Calculated properties

Compound	Symmetry	Case	Theory	Remark	Result
Ru (ruthenium)	No. 194	cleavage through a sheet of Se on Ru sites in the (0001) plane, Se areal density 3.95 nm⁻², i.e. 1 per 4 in-plane primitive cells, uncharged cell, interlayer spacing 2.13 Å at the cut	r²SCAN	-	rigid-body separation energy E_sep at a crack opening of 0.25 Å 0.364 J/m^2; rigid-body separation energy E_sep at a crack opening of 0.45 Å 0.904 J/m^2; rigid-body separation energy E_sep at a crack opening of 0.5 Å 1.048 J/m^2; rigid-body separation energy E_sep at a crack opening of 0.65 Å 1.474 J/m^2; rigid-body separation energy E_sep at a crack opening of 0.9 Å 2.131 J/m^2; rigid-body separation energy E_sep at a crack opening of 1.4 Å 3.126 J/m^2
CoSi2	Fm-3m	cleavage through a sheet of Al on Si sites in the (111) plane, fluorite-type structure, 2.05 Al per nm² or 1 per 4 primitive cells of the plane, neutral cell, cut between atomic planes 1.53 Å apart, with Si outermost on both sides	r²SCAN	-	rigid-body separation energy E_sep at a crack opening of 0.25 Å 0.390 J/m^2; rigid-body separation energy E_sep at a crack opening of 0.45 Å 0.963 J/m^2; rigid-body separation energy E_sep at a crack opening of 0.65 Å 1.534 J/m^2; rigid-body separation energy E_sep at a crack opening of 0.9 Å 2.141 J/m^2; rigid-body separation energy E_sep at a crack opening of 1.4 Å 2.920 J/m^2; rigid-body separation energy E_sep at a crack opening of 2.2 Å 3.316 J/m^2
WS₂ (tungsten disulfide)	No. 194	cleavage on the (0001) plane, 2H structure, cleaved at a 3.12 Å interplanar gap, exposing sulfur on both faces	r²SCAN+rVV10	-	rigid-body separation energy E_sep at a crack opening of 1.4 Å 0.206 J/m^2; rigid-body separation energy E_sep at a crack opening of 1.9 Å 0.259 J/m^2; rigid-body separation energy E_sep at a crack opening of 2.6 Å 0.305 J/m^2; rigid-body separation energy E_sep at a crack opening of 3.6 Å 0.342 J/m^2; rigid separation energy in the large-separation limit 0.397 J/m^2
V (vanadium)	No. 229	cleavage on the (110) plane, cleaved between atomic layers spaced 2.11 Å apart	r²SCAN	r2SCAN probably overstates the clean faces' magnetism	rigid-body separation energy E_sep at a crack opening of 0.15 Å 0.076 J/m^2; rigid-body separation energy E_sep at a crack opening of 0.3 Å 0.305 J/m^2; rigid-body separation energy E_sep at a crack opening of 0.45 Å 0.656 J/m^2; rigid-body separation energy E_sep at a crack opening of 0.6 Å 1.077 J/m^2; rigid-body separation energy E_sep at a crack opening of 0.8 Å 1.686 J/m^2; rigid-body separation energy E_sep at a crack opening of 1.05 Å 2.409 J/m^2
TiSi (titanium monosilicide)	No. 62	cleavage on the (110) plane, isotypic with FeB, axes ordered b < c < a, fracture between layers 0.47 Å apart, Ti exposed on both fracture faces	r²SCAN	-	rigid-body separation energy E_sep at a crack opening of 1.05 Å 2.527 J/m^2; rigid-body separation energy E_sep at a crack opening of 1.4 Å 3.096 J/m^2; rigid-body separation energy E_sep at a crack opening of 1.9 Å 3.583 J/m^2; rigid-body separation energy E_sep at a crack opening of 2.6 Å 3.948 J/m^2; rigid-body separation energy E_sep at a crack opening of 3.6 Å 4.174 J/m^2; rigid separation energy in the large-separation limit 4.276 J/m^2
Rh (rhodium)	No. 225	cleavage through a sheet of Sn on Rh sites in the (111) plane, Sn areal density 4.0 nm⁻², i.e. 1 per 4 in-plane primitive cells, uncharged cell, interlayer spacing 2.19 Å at the cut	r²SCAN	-	rigid separation energy in the large-separation limit 3.950 J/m^2
Mo (molybdenum)	No. 229	cleavage through a sheet of As on Mo sites in the (100) plane, As areal density 2.52 nm⁻², i.e. 1 per 4 in-plane primitive cells, uncharged cell, interlayer spacing 1.58 Å at the cut	r²SCAN	r2SCAN probably overstates the clean faces' magnetism	rigid-body separation energy E_sep at a crack opening of 0.25 Å 0.427 J/m^2; rigid-body separation energy E_sep at a crack opening of 0.45 Å 1.092 J/m^2; rigid-body separation energy E_sep at a crack opening of 0.58 Å 1.575 J/m^2; rigid-body separation energy E_sep at a crack opening of 0.65 Å 1.838 J/m^2; rigid-body separation energy E_sep at a crack opening of 0.9 Å 2.736 J/m^2; rigid-body separation energy E_sep at a crack opening of 1.4 Å 4.188 J/m^2